Formula; Space group; Case; Functional; Remark; Result; experiment
trigonal Sc2CuGa3; P3m1; -; DFT-PBEsol; -; average volume per atom 16.8 Å3/atom; -
monoclinic ordered K0.5Na0.5MgSi2O5F; C2/m; -; DFT-HSE06; -; calculated E_g (direct) 7.265 eV; -
orthorhombic MgInIBrCl; Pmmm; -; TPSSh; doubtful: the cell and its end members may not have kept one structure; ΔH_mix relative to MgInBr2Cl (P4/mmm) and MgInI2Cl (P4/mmm) 4.042 meV atom⁻¹; -
orthorhombic Sc3S; Cmcm; -; DFT-PBEsol; -; bulk modulus B_0 78 GPa; -
trigonal InGa2P3; P3m1; -; PBEsol on HSE06 bands with spin–orbit coupling; -; "one-third of the trace of the electron mobility tensor at 300 K 2759 cm² V⁻¹ s⁻¹; μ_n (⊥ c, T = 300 K) 2870 cm² V⁻¹ s⁻¹; μ_e along c at 300 K 2537 cm² V⁻¹ s⁻¹; electron mobility μ_n (avg. in strained plane, T = 300 K) 2870 cm² V⁻¹ s⁻¹; 300 K electron mobility, perpendicular to the plane of strain 2537 cm² V⁻¹ s⁻¹; hole mobility at 300 K averaged over x, y and z 205.5 cm² V⁻¹ s⁻¹"; -
rhombohedral FrFeF6; R-3m; -; DFT-r2SCAN; doubtful: two programs disagree under PBEsol; "hole effective mass (harmonic mean over directions) 5.968 m₀; largest atomic spin magnetic moment 2.412 μ_B"; -
trigonal Cd6S5Se; P-3m1; -; DFT-HSE06; -; lowest zone-center optical phonon frequency (negative if imaginary) 35.68 cm-1; -
Ti3Sn; Pm-3m; -; HISS; -; lowest zone-center optical phonon frequency (negative if imaginary) 127.5 cm-1; -
rhombohedral BeMg2Zn2Te5; R3m; +2.4% axial strain in the [1-100] direction; DFT-HSE06; -; calculated E_g (direct) 2.520 eV; -
monoclinic Y6Sb3Te2Se; C2/m; -; MACE-MPA-0 (machine-learned potential); -; average volume per atom 28.8 Å3/atom; -
LaSeF; P-6m2; -; DFT-PBEsol; -; average volume per atom 20.6 Å3/atom; -
NbW; P4/nmm; -; DFT-PBEsol; -; Debye temperature Θ_D from the average sound velocity 348.0 K; -
h-MgO; -; at 4 gigapascals; DFT-r2SCAN; -; "lattice constant a 3.447 angstrom; unit cell dimension c 4.141 angstrom; calculated density 3.142 g/cc; mean distance to the closest neighbouring atom 1.990 angstrom; d_min(O–first shell) 1.990 angstrom; longest O bond length in the first coordination shell 2.070 angstrom"; MgO (periclase, Fm-3m) at ambient pressure: density 3.56 g/cm³ (listed as specific gravity)
KMgSbCl6; P312; -; DFT-r2SCAN; -; "lattice constant a 6.728 angstrom; unit cell dimension c 6.821 angstrom; calculated density 2.471 g/cc; mean distance to the closest neighbouring atom 2.604 angstrom"; -
trigonal Hf2TiTe6; P-3m1; -; vdW-DF2; doubtful: it includes the strain energy of another functional's geometry; ΔH_f -0.67 eV/atom; -
cubic WMnFeAl; F-43m; ε_biax = +2% in the (001) plane, all other strains zero; DFT-HSE06; without LO-TO splitting; highest-frequency Γ mode without LO–TO splitting 353 cm-1; -
tetragonal GaVO4; I41/a; -; HISS; -; calculated E_gap 4.92 eV; -
cubic Na2AuBr; Fm-3m; -; DFT-PBEsol; -; "hole effective mass (harmonic mean over directions) 0.310 m₀; modulus of rigidity (Hill average) 10.35 GPa; aggregate Young's modulus Y (VRH) 27.23 GPa; single-crystal elastic constant C11 55.46 GPa; single-crystal elastic constant C12 9.27 GPa"; -
monoclinic GaAlS2Se; Cm; -; PET-OMAD-S (machine-learned potential); -; average volume per atom 22.4 Å3/atom; -
CuSiS3; C2/m; -; DFT-HSE06; -; net magnetization 0.20 Bohr magnetons per atom; -
MnPd2Pb; Fm-3m; +2.4% biaxial strain in the (001) plane; DFT (LDA); -; net magnetization 1.05 Bohr magnetons per atom; -
tetragonal Fr5CuO2Po; P4/mmm; +1.5% strain along [110], no Poisson relaxation; DFT-HSE06; -; calculated E_gap 1.28 eV; -
gamma-TeO2; -; -2.4% axial strain in the [100] direction; AM05; -; "strain energy per atom 1.732 meV atom⁻¹; stress along the uniaxial loading direction (positive for tension) -1.145 GPa"; -
monoclinic ordered In0.75Ga0.25P0.25Sb0.75; Pm; strained +3% in shear between [001] and [010]; DFT-r2SCAN; -; "strain energy per atom 2.380 meV atom⁻¹; shearing stress 0.829 GPa"; -
tetragonal ScNb2Mg; P4/mmm; -; DFT-HSE06; -; "average band velocity magnitude at E_F 3.482 10⁵ m/s; modulus of rigidity (Hill average) 48.44 GPa; aggregate Young's modulus Y (VRH) 126.0 GPa; single-crystal elastic constant C11 134.6 GPa; single-crystal elastic constant C12 106.5 GPa; single-crystal elastic constant C13 78.86 GPa"; -
trigonal Cd4Zn2S3Se3; P3m1; -; DFT-PBEsol; -; bulk modulus B_0 59 GPa; -
monoclinic Sc2NbVO7; Cm; -; LAK; doubtful: it includes the strain energy of another functional's geometry; ΔH_f -3.28 eV/atom; -
orthorhombic Si3Se4; Pbam; +1.6% axial strain in the [010] direction; vdW-DF3-opt1; -; average volume per atom 21.1 Å3/atom; -
K3Y2LuTe6; C2/m; -; DFT-r2SCAN; -; ΔH_f -1.65 eV/atom; -
cubic CaZn3; Pm-3m; -; MS1; -; average volume per atom 20.3 Å3/atom; -
orthorhombic Ta2SnVS8; Pmm2; -; r2SCAN+rVV10; doubtful: it includes the strain energy of another functional's geometry; ΔH_f -0.90 eV/atom; -
Pb4SnS5; C2/m; -; DFT-r2SCAN; -; lowest zone-center optical phonon frequency (negative if imaginary) -40.94 cm-1; -